First-principles data

gas-phase protolysis Mo(CH2CHCH2)Cp(CO)2 + CH3CH(CH3)OH → Mo(CH3CH(CH3)O)Cp(CO)2 + CH3CHCH2; ωB97X-D3(BJ); Mo-O distance (new bond, first product) 1.90 angstrom; Mayer bond order (MBO) of the newly formed Mo–O bond in the first product 0.99; Hirshfeld partial charge on the Mo atom of the first product 0.46 e; r_H–C (new bond in product 2) 1.10 angstrom; H–C Mayer bond order in the second product (new bond) 0.96
MoOF4 + H2O2 → MoO(OOH)F3 + HF (gas-phase protonolysis); ωB97X-D3(BJ); Mo-O distance (new bond, first product) 1.89 angstrom; Mayer bond order (MBO) of the newly formed Mo–O bond in the first product 1.17; Hirshfeld partial charge on the Mo atom of the first product 1.05 e; r_H–F (new bond in product 2) 0.93 angstrom; H–F Mayer bond order in the second product (new bond) 0.97